[r²SCAN] MgSnVO3F3 [P21]: bulk modulus K = 150 GPa